First-principles data

Q: What does r2SCAN+rVV10 give for Ba5SbI4 [I4/m, no. 87]?
A: The ΔHf is -1.63 eV per atom.

Q: What does DFT-HSE06 give for Zn2GaO2N [Cmc2_1, no. 36]?
A: The ΔHf is -1.20 eV per atom.

Q: What does DFT-r2SCAN give for Pd3PtAl3Si [R3, no. 146]?
A: The ΔHf is -0.87 eV per atom.

Q: What does DFT-r2SCAN give for Mn2Fe3 [C2/c, no. 15]?
A: The ΔHf is 0.17 eV per atom.